Calculated properties

rutile GeO<sub>2</sub> (P4<sub>2</sub>/mnm), point defect Mn<sub>i</sub>; r2SCAN; minimum Mn–O interatomic distance in charge state +4 1.80 angstrom; minimum Mn–O interatomic distance in charge state +3 1.80 angstrom; minimum Mn–O interatomic distance in charge state +1 1.87 angstrom